Calculated properties

With GGA-PBEsol, we obtain for Sn-site Al (site 1 of 2) in Ba₂AuSn₃ in Fmmm, #69 (1 in 12) a density of states within about 0.4 eV of the Fermi level of 0.441 states/eV per atom. Calculations on Te substituting for Cl in Sr3SiCl2 in C2/m (1 in 10) with r²SCAN yield a substitution energy of 0.75 eV.